Calculated properties

Mg2Co3O8 (space group P-1, no. 2), (010)-oriented surface, top layer O, then O and Mg, from the bulk band edges | HSE06 | conduction band minimum below the vacuum level: 5.06 eV
Nb4CuSi (space group P4/mcc, no. 124), (001)-oriented surface, top layer a half layer of CuSi, then 4 Nb | r2SCAN | direction-averaged surface stress (tensile positive): 2.6 N/m
Y6In2N (space group Fm-3m, no. 225), (110)-oriented surface, top layer 2 Y, then Y2In2N | r2SCAN | surface formation energy: 1.20 J/m2
CrB-type ZrPt, (021)-oriented surface, top layer Pt, then Zr | r2SCAN | electron work function: 3.70 eV